First-principles data

Calculations on a Si dangling bond (backed by three N) near the interface of SiO2 on Si3N4 (2.0 Å into the a-Si₃N₄ from interface 1) with HSE06 (remark: one site in one model; shallow levels aren't counted) yield a preferred charge state for a Fermi level at the valence band top of amorphous Si₃N₄ of 1 e and a defect charge state with the Fermi level at the conduction band edge of amorphous Si₃N₄ of -1 e.